Simulation summary

trigonal Ba3Ga2NbO9 (P-3m1) by HSE06 => computed band gap 0.00 eV